First-principles data

## gaseous GaBr3(NCMe), name: (acetonitrile)tribromogallium
G0W0@ωB97X-D3(BJ)//ωB97X-D3(BJ) results
remark: not checked against measurements
vertical ionization energy from occupied level 14 (counted from the HOMO, degenerate levels as one): 27.0 eV
vertical ionization energy from occupied level 15 (counted from the HOMO, degenerate levels as one): 27.1 eV
vertical ionization energy from occupied level 16 (counted from the HOMO, degenerate levels as one): 31.0 eV

## gaseous SnMe3(NMe2), name: (dimethylamido)trimethyltin
G0W0@ωB97X-D3(BJ)//ωB97X-D3(BJ) results
remark: not checked against measurements
vertical ionization energy from occupied level 14 (counted from the HOMO, degenerate levels as one): 22.4 eV
vertical ionization energy from occupied level 15 (counted from the HOMO, degenerate levels as one): 22.5 eV
vertical ionization energy from occupied level 16 (counted from the HOMO, degenerate levels as one): 26.9 eV

## gaseous MgCl(NiPr2), name: chloro(diisopropylamido)magnesium
G0W0@ωB97X-D3(BJ)//ωB97X-D3(BJ) results
remark: not checked against measurements
vertical ionization energy from occupied level 14 (counted from the HOMO, degenerate levels as one): 18.2 eV
vertical ionization energy from occupied level 15 (counted from the HOMO, degenerate levels as one): 19.7 eV
vertical ionization energy from occupied level 16 (counted from the HOMO, degenerate levels as one): 22.5 eV
vertical ionization energy from occupied level 17 (counted from the HOMO, degenerate levels as one): 23.0 eV
vertical ionization energy from occupied level 18 (counted from the HOMO, degenerate levels as one): 23.7 eV
vertical ionization energy from occupied level 19 (counted from the HOMO, degenerate levels as one): 25.1 eV

## gaseous Zn(Me-amd)2, name: bis(N,N'-dimethylacetamidinato)zinc
G0W0@ωB97X-D3(BJ)//ωB97X-D3(BJ) results
remark: not checked against measurements
vertical ionization energy from occupied level 14 (counted from the HOMO, degenerate levels as one): 15.1 eV
vertical ionization energy from occupied level 15 (counted from the HOMO, degenerate levels as one): 15.5 eV
vertical ionization energy from occupied level 16 (counted from the HOMO, degenerate levels as one): 15.8 eV
vertical ionization energy from occupied level 17 (counted from the HOMO, degenerate levels as one): 16.2 eV
vertical ionization energy from occupied level 18 (counted from the HOMO, degenerate levels as one): 16.9 eV
vertical ionization energy from occupied level 19 (counted from the HOMO, degenerate levels as one): 17.0 eV

## gaseous GaMe2(O2CH), name: (formato)dimethylgallium
G0W0@ωB97X-D3(BJ)//ωB97X-D3(BJ) results
remark: not checked against measurements
vertical ionization energy from occupied level 14 (counted from the HOMO, degenerate levels as one): 33.9 eV

## gaseous ZnMe(iBu), name: isobutyl(methyl)zinc
G0W0@ωB97X-D3(BJ)//ωB97X-D3(BJ) results
remark: not checked against measurements
vertical ionization energy from occupied level 14 (counted from the HOMO, degenerate levels as one): 21.4 eV
vertical ionization energy from occupied level 15 (counted from the HOMO, degenerate levels as one): 21.6 eV
vertical ionization energy from occupied level 16 (counted from the HOMO, degenerate levels as one): 22.3 eV
vertical ionization energy from occupied level 17 (counted from the HOMO, degenerate levels as one): 25.2 eV

## gaseous SbH2(NHtBu), name: (tert-butylamido)dihydridoantimony
G0W0@ωB97X-D3(BJ)//ωB97X-D3(BJ) results
remark: not checked against measurements
vertical ionization energy from occupied level 14 (counted from the HOMO, degenerate levels as one): 22.3 eV
vertical ionization energy from occupied level 15 (counted from the HOMO, degenerate levels as one): 24.1 eV
vertical ionization energy from occupied level 16 (counted from the HOMO, degenerate levels as one): 27.2 eV

## gaseous GaMe2(OSiMe3), name: dimethyl(trimethylsiloxo)gallium
G0W0@ωB97X-D3(BJ)//ωB97X-D3(BJ) results
remark: not checked against measurements
vertical ionization energy from occupied level 14 (counted from the HOMO, degenerate levels as one): 22.2 eV
vertical ionization energy from occupied level 15 (counted from the HOMO, degenerate levels as one): 22.7 eV
vertical ionization energy from occupied level 16 (counted from the HOMO, degenerate levels as one): 25.8 eV
vertical ionization energy from occupied level 17 (counted from the HOMO, degenerate levels as one): 29.1 eV

## gaseous AlMe2(OCH2CF3), name: dimethyl(2,2,2-trifluoroethoxo)aluminium
G0W0@ωB97X-D3(BJ)//ωB97X-D3(BJ) results
remark: not checked against measurements
vertical ionization energy from occupied level 14 (counted from the HOMO, degenerate levels as one): 20.3 eV
vertical ionization energy from occupied level 15 (counted from the HOMO, degenerate levels as one): 22.1 eV
vertical ionization energy from occupied level 16 (counted from the HOMO, degenerate levels as one): 22.3 eV
vertical ionization energy from occupied level 17 (counted from the HOMO, degenerate levels as one): 24.8 eV
vertical ionization energy from occupied level 18 (counted from the HOMO, degenerate levels as one): 31.2 eV
vertical ionization energy from occupied level 19 (counted from the HOMO, degenerate levels as one): 38.3 eV

## gaseous Te(NMe2)2, name: bis(dimethylamido)tellurium
G0W0@ωB97X-D3(BJ)//ωB97X-D3(BJ) results
remark: not checked against measurements
vertical ionization energy from occupied level 14 (counted from the HOMO, degenerate levels as one): 18.3 eV
vertical ionization energy from occupied level 15 (counted from the HOMO, degenerate levels as one): 20.1 eV
vertical ionization energy from occupied level 16 (counted from the HOMO, degenerate levels as one): 21.3 eV
vertical ionization energy from occupied level 17 (counted from the HOMO, degenerate levels as one): 22.9 eV
vertical ionization energy from occupied level 18 (counted from the HOMO, degenerate levels as one): 27.6 eV

## gaseous [ZnF2]2, name: zinc difluoride dimer
G0W0@ωB97X-D3(BJ)//ωB97X-D3(BJ) results
remark: not checked against measurements
vertical ionization energy from occupied level 14 (counted from the HOMO, degenerate levels as one): 35.0 eV
vertical ionization energy from occupied level 15 (counted from the HOMO, degenerate levels as one): 36.9 eV